Calculated properties

Within PET-OMAD-S (machine-learned potential), Zr4Ru in P-1 is found to have a shear modulus (VRH average) of 40.05 GPa, a Hill-averaged Young's modulus of 106.4 GPa, a VRH Poisson's ratio of 0.328, a polycrystalline P-wave velocity of 4.490 km s⁻¹, a polycrystalline transverse sound velocity of 2.272 km s⁻¹ and a Debye temperature derived from elastic moduli of 279.6 K.
Within PET-OMAD-S (machine-learned potential), AlAgPdHf in F-43m, No. 216 is found to have a shear modulus (VRH average) of 27.98 GPa, a Hill-averaged Young's modulus of 78.73 GPa, an elastic stiffness coefficient c11 of 158.4 GPa, an elastic stiffness coefficient c12 of 132.5 GPa, an elastic stiffness coefficient c44 of 46.46 GPa and a VRH Poisson's ratio of 0.407.
NiTaSrAs2 in F222, No. 22 was studied in MACE-MPA-0 (machine-learned potential), where its shear modulus (VRH average) equals 23.74 GPa, its Hill-averaged Young's modulus equals 64.10 GPa, its elastic stiffness coefficient c11 equals 112.8 GPa, its elastic stiffness coefficient c12 equals 58.14 GPa, its elastic stiffness coefficient c13 equals 48.17 GPa and its elastic stiffness coefficient c33 equals 108.4 GPa.
Sn4PtNiFe2Nb4 in I-4, No. 82 was studied in MACE-MPA-0 (machine-learned potential), where its shear modulus (VRH average) equals 70.12 GPa, its Hill-averaged Young's modulus equals 185.7 GPa, its highest zone-center phonon frequency of the computed cell equals 257.6 cm^-1, its ΔE_mix vs. I-42d Nb2FePtSn2 and I-42d Nb2FeNiSn2 equals 0.513 meV per atom, its VRH Poisson's ratio equals 0.324 and its polycrystalline P-wave velocity equals 5.422 km s⁻¹.
Within HSE06, IrSc6O12 in R-3, No. 148 is found to have a shear modulus (VRH average) of 78.32 GPa, a Hill-averaged Young's modulus of 205.0 GPa, an elastic stiffness coefficient c11 of 266.8 GPa, an elastic stiffness coefficient c12 of 139.6 GPa, an elastic stiffness coefficient c13 of 120.7 GPa and an elastic stiffness coefficient c33 of 311.2 GPa.
Within PBEsol, ordered Mg0.75Cd0.25S in P-43m, No. 215 is found to have a shear modulus (VRH average) of 18.03 GPa, a Hill-averaged Young's modulus of 49.11 GPa, a ΔE_mix vs. F-43m CdS and F-43m MgS of -0.762 meV per atom, a VRH Poisson's ratio of 0.361, a polycrystalline P-wave velocity of 5.427 km s⁻¹ and a polycrystalline transverse sound velocity of 2.527 km s⁻¹.
BiTeS in C2/m, No. 12 was studied in PBEsol (remark: doubtful: the k-mesh, or the interpolation on it, may be too coarse), where its shear modulus (VRH average) equals 11.99 GPa and its Hill-averaged Young's modulus equals 32.21 GPa.
Os2FeZrB2 in Cmmm, No. 65 was studied in MACE-MPA-0 (machine-learned potential), where its shear modulus (VRH average) equals 115.6 GPa, its Hill-averaged Young's modulus equals 297.0 GPa, its highest zone-center phonon frequency of the computed cell equals 695.2 cm^-1, its VRH Poisson's ratio equals 0.285, its polycrystalline P-wave velocity equals 5.551 km s⁻¹ and its polycrystalline transverse sound velocity equals 3.044 km s⁻¹.
Zn2Sn2AsSb3 in C2 was studied in PET-OMat-S (machine-learned potential), where its shear modulus (VRH average) equals 22.34 GPa, its Hill-averaged Young's modulus equals 56.85 GPa, its VRH Poisson's ratio equals 0.273, its polycrystalline P-wave velocity equals 3.639 km s⁻¹, its polycrystalline transverse sound velocity equals 2.035 km s⁻¹ and its Debye temperature derived from elastic moduli equals 214.5 K.
TaCu2Zn3 in P4/mmm was studied in PET-MAD-S 1.6 (machine-learned potential), where its shear modulus (VRH average) equals 49.13 GPa, its Hill-averaged Young's modulus equals 131.3 GPa, its elastic stiffness coefficient c11 equals 166.8 GPa, its elastic stiffness coefficient c12 equals 113.7 GPa, its elastic stiffness coefficient c13 equals 122.3 GPa and its elastic stiffness coefficient c33 equals 149.3 GPa.
Within MACE-MPA-0+D3(BJ) (machine-learned potential), AgS2TaO7 in Cmcm, No. 63 is found to have a shear modulus (VRH average) of 24.85 GPa, a Hill-averaged Young's modulus of 61.37 GPa, a highest zone-center phonon frequency of the computed cell of 950.8 cm^-1 and a VRH Poisson's ratio of 0.235.
Cu4Al3GaSe2Te6 in P1 was studied in MACE-MPA-0 (machine-learned potential), where its shear modulus (VRH average) equals 20.73 GPa, its Hill-averaged Young's modulus equals 54.33 GPa, its highest zone-center phonon frequency of the computed cell equals 337.4 cm^-1, its ΔE_mix vs. Cm Cu2Ga2SeTe3 and Cm Cu2Al2SeTe3 equals -1.203 meV per atom, its VRH Poisson's ratio equals 0.310 and its polycrystalline P-wave velocity equals 3.831 km s⁻¹.
Within MACE-MPA-0 (machine-learned potential), Cs2CdGeS4 in I-4 is found to have a shear modulus (VRH average) of 8.62 GPa, a Hill-averaged Young's modulus of 22.95 GPa, an elastic stiffness coefficient c11 of 49.17 GPa, an elastic stiffness coefficient c12 of 21.18 GPa, an elastic stiffness coefficient c13 of 15.26 GPa and an elastic stiffness coefficient c33 of 22.10 GPa.
Sc3Ir2Cu in Cmmm was studied in PET-OMat-S (machine-learned potential), where its shear modulus (VRH average) equals 54.06 GPa, its Hill-averaged Young's modulus equals 142.4 GPa, its VRH Poisson's ratio equals 0.317, its polycrystalline P-wave velocity equals 4.609 km s⁻¹, its polycrystalline transverse sound velocity equals 2.386 km s⁻¹ and its Debye temperature derived from elastic moduli equals 309.3 K.
Within PBEsol, PdAg2F4 in P21/c, No. 14 is found to have a shear modulus (VRH average) of 11.18 GPa, a Hill-averaged Young's modulus of 31.60 GPa, a VRH Poisson's ratio of 0.413, a polycrystalline P-wave velocity of 3.352 km s⁻¹ and a polycrystalline transverse sound velocity of 1.291 km s⁻¹.
Within PBEsol, Rb2PoBr6 in Fm-3m is found to have a shear modulus (VRH average) of 6.20 GPa, a Hill-averaged Young's modulus of 15.97 GPa, an elastic stiffness coefficient c11 of 18.82 GPa, an elastic stiffness coefficient c12 of 9.38 GPa and an elastic stiffness coefficient c44 of 7.44 GPa.
Within PET-OMat-S (machine-learned potential), PdMoHf2 in P4/mmm, No. 123 is found to have a shear modulus (VRH average) of 50.95 GPa, a Hill-averaged Young's modulus of 137.3 GPa, an elastic stiffness coefficient c11 of 221.5 GPa, an elastic stiffness coefficient c12 of 131.3 GPa, an elastic stiffness coefficient c13 of 103.8 GPa and an elastic stiffness coefficient c33 of 228.8 GPa.
SrZnGa2Sn in Imm2 was studied in PET-OMat-S (machine-learned potential), where its shear modulus (VRH average) equals 15.50 GPa, its Hill-averaged Young's modulus equals 41.51 GPa, its VRH Poisson's ratio equals 0.339, its polycrystalline P-wave velocity equals 3.316 km s⁻¹, its polycrystalline transverse sound velocity equals 1.636 km s⁻¹ and its Debye temperature derived from elastic moduli equals 190.7 K.
Zr2Mn2CGe2 in I4/mmm, No. 139 was studied in MACE-MPA-0 (machine-learned potential), where its shear modulus (VRH average) equals 81.02 GPa, its Hill-averaged Young's modulus equals 199.6 GPa, its elastic stiffness coefficient c11 equals 215.2 GPa, its elastic stiffness coefficient c12 equals 90.24 GPa, its elastic stiffness coefficient c13 equals 51.09 GPa and its elastic stiffness coefficient c33 equals 305.4 GPa.
HfSc5N4 in C2/m, No. 12 was studied in MACE-MPA-0 (machine-learned potential), where its shear modulus (VRH average) equals 91.61 GPa, its Hill-averaged Young's modulus equals 222.9 GPa, its VRH Poisson's ratio equals 0.217, its polycrystalline P-wave velocity equals 6.837 km s⁻¹, its polycrystalline transverse sound velocity equals 4.111 km s⁻¹ and its Debye temperature derived from elastic moduli equals 560.7 K.
Within r2SCAN, InMn in P4/mmm, No. 123 (remark: doubtful) is found to have a shear modulus (VRH average) of 35.34 GPa, a Hill-averaged Young's modulus of 85.47 GPa, an elastic stiffness coefficient c11 of 90.32 GPa, an elastic stiffness coefficient c12 of 36.12 GPa, an elastic stiffness coefficient c13 of 26.30 GPa and an elastic stiffness coefficient c33 of 84.18 GPa.
Within SevenNet-l3i5+D3(BJ) (machine-learned potential), RbNaLiAsCl6 in R3 is found to have a shear modulus (VRH average) of 4.87 GPa, a Hill-averaged Young's modulus of 13.12 GPa, a highest zone-center phonon frequency of the computed cell of 291.2 cm^-1, a ΔE_mix vs. R-3 RbLi2AsCl6 and R-3 RbNa2AsCl6 of 4.099 meV per atom, a VRH Poisson's ratio of 0.348 and a polycrystalline P-wave velocity of 2.966 km s⁻¹.
Within SevenNet-l3i5 (machine-learned potential), PtCo2W in I-4m2, No. 119 is found to have a shear modulus (VRH average) of 47.06 GPa, a Hill-averaged Young's modulus of 133.6 GPa, an elastic stiffness coefficient c11 of 295.1 GPa, an elastic stiffness coefficient c12 of 294.5 GPa, an elastic stiffness coefficient c13 of 217.0 GPa and an elastic stiffness coefficient c33 of 430.1 GPa.
Within MACE-MPA-0 (machine-learned potential), NiCoPt5Fe3 in Pm, No. 6 is found to have a shear modulus (VRH average) of 90.68 GPa, a Hill-averaged Young's modulus of 238.1 GPa, a highest zone-center phonon frequency of the computed cell of 205.4 cm^-1, a ΔE_mix vs. P2/m Fe3Pt5Ni2 and P2/m Fe3Pt5Co2 of 0.774 meV per atom, a VRH Poisson's ratio of 0.313 and a polycrystalline P-wave velocity of 4.697 km s⁻¹.
Within PET-OMat-S (machine-learned potential), ZnAgMn in P4/nmm, No. 129 is found to have a shear modulus (VRH average) of 42.55 GPa, a Hill-averaged Young's modulus of 112.4 GPa, an elastic stiffness coefficient c11 of 161.6 GPa, an elastic stiffness coefficient c12 of 78.43 GPa, an elastic stiffness coefficient c13 of 89.26 GPa and an elastic stiffness coefficient c33 of 114.6 GPa.
ScIn2AlN4 in R3m was studied in MACE-MPA-0 (machine-learned potential), where its shear modulus (VRH average) equals 103.0 GPa, its Hill-averaged Young's modulus equals 261.6 GPa, its elastic stiffness coefficient c11 equals 346.7 GPa, its elastic stiffness coefficient c12 equals 140.3 GPa, its elastic stiffness coefficient c13 equals 89.90 GPa and its elastic stiffness coefficient c33 equals 374.1 GPa.
BiAg2Mg2Sb in Imma, No. 74 was studied in MACE-MPA-0 (machine-learned potential), where its shear modulus (VRH average) equals 12.06 GPa, its Hill-averaged Young's modulus equals 33.45 GPa, its highest zone-center phonon frequency of the computed cell equals 189.1 cm^-1, its VRH Poisson's ratio equals 0.387, its polycrystalline P-wave velocity equals 3.030 km s⁻¹ and its polycrystalline transverse sound velocity equals 1.303 km s⁻¹.
Experiment gives AlSb (F-43m) a shear modulus of 31.1 GPa (zincblende, isotropic polycrystal average), a Young's modulus of 83 GPa (polycrystal, 298 K), a C11 of 89.39 GPa (sphalerite, 300 K, ultrasonic wave propagation), a C12 of 43 GPa, a C44 of 41.5 GPa (single crystal, 298 K, adiabatic) and a Poisson's ratio of 0.33 (zincblende). aluminum antimonide in F-43m, No. 216 was studied in optB88-vdW, where its shear modulus (VRH average) equals 28.21 GPa, its Hill-averaged Young's modulus equals 70.79 GPa, its elastic stiffness coefficient c11 equals 74.13 GPa, its elastic stiffness coefficient c12 equals 35.06 GPa, its elastic stiffness coefficient c44 equals 36.09 GPa and its VRH Poisson's ratio equals 0.255.
HgBa2PSb in P21/m, No. 11 was studied in PBEsol, where its shear modulus (VRH average) equals 15.63 GPa, its Hill-averaged Young's modulus equals 40.06 GPa, its VRH Poisson's ratio equals 0.281, its polycrystalline P-wave velocity equals 2.907 km s⁻¹ and its polycrystalline transverse sound velocity equals 1.603 km s⁻¹.
V2TiGa2 in P4/mbm was studied in PET-MAD-S 1.6 (machine-learned potential), where its shear modulus (VRH average) equals 96.59 GPa, its Hill-averaged Young's modulus equals 237.6 GPa, its elastic stiffness coefficient c11 equals 271.7 GPa, its elastic stiffness coefficient c12 equals 64.08 GPa, its elastic stiffness coefficient c13 equals 109.9 GPa and its elastic stiffness coefficient c33 equals 209.6 GPa.
Within SevenNet-l3i5 (machine-learned potential), Al3Ru2Mg in P4/mmm, No. 123 is found to have a shear modulus (VRH average) of 46.58 GPa, a Hill-averaged Young's modulus of 123.4 GPa, an elastic stiffness coefficient c11 of 204.7 GPa, an elastic stiffness coefficient c12 of 120.7 GPa, an elastic stiffness coefficient c13 of 82.74 GPa and an elastic stiffness coefficient c33 of 125.8 GPa.
Cd4BeTe5 in Imm2, No. 44 was studied in SevenNet-l3i5 (machine-learned potential), where its shear modulus (VRH average) equals 13.72 GPa, its Hill-averaged Young's modulus equals 36.66 GPa, its VRH Poisson's ratio equals 0.337, its polycrystalline P-wave velocity equals 3.197 km s⁻¹, its polycrystalline transverse sound velocity equals 1.587 km s⁻¹ and its Debye temperature derived from elastic moduli equals 164.6 K.